DFT results

hexagonal Sc3In (space group P63/mmc, No. 194) by r²SCAN -> density 4.48 g/cm³, energy above competing phases -24 meV/atom, cohesive energy 4.00 eV/atom, states at Fermi level 0.77 per eV per atom; vs experiment: density = 4.38 g/cm³ (hexagonal)
cubic HoCdMnScO6 (space group F-43m, No. 216) by r2SCAN+U -> density 6.93 g/cm³, energy above competing phases 287 meV/atom
tetragonal ScNb3C3 (space group P42/mnm, No. 136) by r²SCAN -> density 6.46 g/cm³, cohesive energy 7.34 eV/atom, states at Fermi level 0.222 per eV per atom
MnFeF5 (space group Pmma) by r2SCAN+U -> density 3.67 g/cm³, energy above competing phases 30 meV/atom
triclinic BiRuO5 (space group P-1, No. 2) by r2SCAN+rVV10 -> density 6.87 g/cm³, energy above competing phases 115 meV/atom, cohesive energy 4.32 eV/atom, states at Fermi level 0.08 per eV per atom
cubic magnesium ferrite (MgFe2O4) (space group I-43d, No. 220) by r²SCAN -> density 2.86 g/cm³, energy above competing phases 235 meV/atom, cohesive energy 5.05 eV/atom; vs experiment: MgFe2O4 (cubic, Fd-3m): density = 4.52 g/cm³
monoclinic Ag2ZnSnS3 (space group C2, No. 5) by r2SCAN+rVV10 -> density 5.69 g/cm³, energy above competing phases 48 meV/atom, cohesive energy 3.41 eV/atom
cubic Fr2RbScF6 (space group Fm-3m, No. 225) by r²SCAN -> density 5.45 g/cm³, energy above competing phases -33 meV/atom
tetragonal Hf3FeCo2N (space group P4mm, No. 99) by r²SCAN -> density 12.02 g/cm³, energy above competing phases 159 meV/atom, cohesive energy 6.07 eV/atom, states at Fermi level 0.48 per eV per atom
orthorhombic K2CuSb (space group Cmcm, No. 63), NM calculation by r²SCAN -> density 3.36 g/cm³, cohesive energy 2.45 eV/atom
orthorhombic Cr3CN2 (space group Immm, No. 71) by r²SCAN -> density 6.09 g/cm³, energy above competing phases 106 meV/atom, cohesive energy 5.08 eV/atom, states at Fermi level 0.54 per eV per atom
rhombohedral silver orthovanadate (Ag3VO4) (space group R3m, No. 160) by r²SCAN -> density 6.16 g/cm³, energy above competing phases 31 meV/atom
orthorhombic AlHfVO6 (space group Pna21, No. 33) by r²SCAN -> density 6.65 g/cm³, energy above competing phases 28 meV/atom, cohesive energy 6.66 eV/atom
monoclinic CuHgPCl (space group P21/c, No. 14) by r2SCAN+rVV10 -> density 6.92 g/cm³, energy above competing phases 137 meV/atom, cohesive energy 2.74 eV/atom
orthorhombic Cu2CoScO5 (space group Pna21, No. 33) by r2SCAN+U -> density 5.30 g/cm³, energy above competing phases 131 meV/atom
monoclinic Ni3IrO5 (space group Pm, No. 6) by r2SCAN+U -> density 8.53 g/cm³, energy above competing phases 49 meV/atom, states at Fermi level 0.17 per eV per atom
tetragonal ZrSi3 (space group I4/mmm, No. 139) by r²SCAN -> density 4.63 g/cm³, energy above competing phases 255 meV/atom, cohesive energy 5.16 eV/atom, states at Fermi level 0.43 per eV per atom
monoclinic Nb3N4 (space group C2/m, No. 12) by r²SCAN -> density 6.91 g/cm³, states at Fermi level 0.19 per eV per atom
hexagonal yttrium nitride (YN) (space group P63/mmc, No. 194) by r²SCAN -> density 4.98 g/cm³, cohesive energy 6.31 eV/atom; vs experiment: YN (Fm-3m): density = 5.887 g/cm³ (X-ray), cohesive energy = 1197 kJ/mol (heats of formation)
trigonal Mg6Ti8N9 (space group P-3m1, No. 164) by r²SCAN -> density 3.92 g/cm³, cohesive energy 5.38 eV/atom, states at Fermi level 0.365 per eV per atom
monoclinic Sc2SnO5 (space group C2/c, No. 15) by r2SCAN+rVV10 -> density 4.94 g/cm³, energy above competing phases 39 meV/atom, cohesive energy 6.41 eV/atom
orthorhombic CaBiFeO4 (space group Pca21, No. 29) by r2SCAN+U -> density 6.36 g/cm³, energy above competing phases 59 meV/atom
BaSrIn2Se5 (space group Pna21) by r²SCAN -> density 4.83 g/cm³, energy above competing phases 75 meV/atom, cohesive energy 3.80 eV/atom
tetragonal YFe2GaGe (space group I4mm, No. 107) by revTPSS -> density 7.20 g/cm³, states at Fermi level 0.28 per eV per atom